Calculated properties

r2SCAN predicts that a Zn atom (bonded to 5 O; to 4 O without the defect; 3.70 Å from the defect) at interstitial H (charge -1; as H on metal; nearest metals In at 1.9 Å, Zn at 2.1 Å, Ga at 2.1 Å, Zn at 2.3 Å and In at 3.1 Å) in amorphous InGaZnO4 (remark: not checked against measurements; a learned potential made the glass; usually not the lowest form at this charge; without the cell's charged background, about 0.2 eV higher per unit of positive charge; with the core hole its sign may differ) has a ΔE_B(Zn 1s, initial state) with respect to the pristine-film Zn average of -0.21 eV and an initial-state Zn 1s core-level binding energy shift relative to the same atom in the defect-free structure of 0.03 eV.